DFT results

ordered Mg₀.₃₇₅Cd₀.₁₂₅Zn₀.₅O (Pm) (+3% shear strain between [001] and [010]) was studied in PBE, where its theoretical band-gap energy equals 1.23 eV.
CaCdO₆Si₂ (C2/c) (on the lattice of CaZnSi2O6) was studied in PBE0, where its theoretical lowest direct bandgap equals 6.829 eV.
Within PET-MAD-S 1.6 (machine-learned potential), WTi2VS8 (Cmm2) (+2.4% biaxial strain in the (001) plane) is found to have a volume per atom of 19.2 A^3/atom.
Within PBEsol, CsKMgTe₂ (P4̄m2) is found to have a lowest optical phonon frequency at Γ (imaginary shown as negative) of 51.95 1/cm, an ε∞ (isotropic average) of 4.949 and a directionally averaged long-wavelength refractive index of 2.225.